First-principles data

Within r2SCAN, interstitial Al in β-Ga2O3 (space group C2/m) (charge +3) is found to have a distance from Al to O (the 2 nearest O) of 1.79 Å, a stretching force constant between Al and O (the 2 nearest O) of 12.0 eV/Å², a distance from Al to O (the 3rd nearest O) of 1.83 Å, a stretching force constant between Al and O (the 3rd nearest O) of 8.6 eV/Å², a distance from Al to O (the 4th nearest O) of 1.94 Å and a stretching force constant between Al and O (the 4th nearest O) of 2.5 eV/Å².